Simulation summary

Ga2O3 (amorphous), reaction Ga-O + NH3 → Ga-NH2 + H-O of one molecule with one Ga-O bond, one representative bond, d(Ga–O) = 2.01 Å, forming ∠Ga–O–Ga = 112° and 136°, attacked Ga bound to 6 O, leaving O to 3 Ga; r2SCAN+rVV10 (remark: this method missed its lab check on reaction energies; a learned potential made the glass; other bonds change too; the search is unsure in glasses with a metal; includes a lasting rearrangement of the glass); reaction energy relative to the gas-phase molecule and the pristine glass (negative = exothermic) 1.53 eV
the reaction CH3CH* → CH3C* + H* on Al/Cu-terminated η2-CuAl(001) (axes b < c < a); r2SCAN+rVV10//rev-vdW-DF2 (remark: not checked against measurements); reaction energy with each species adsorbed separately 0.48 eV